Simulation summary

* Ba1 In1 Sb1 (space group P3m1, trigonal): DFT-PBEsol formation energy -0.68 eV/atom
* Ba1 In2 Mg1 Pd2 (space group P-3m1, trigonal): DFT-r2SCAN formation energy -0.64 eV/atom
* CsK2ScP2O8 (space group P-3m1): DFT-r2SCAN formation energy -2.79 eV/atom
* Ba4 Pd3 Pt1 Te4 (space group C2, monoclinic): DFT-HSE06 formation energy -1.43 eV/atom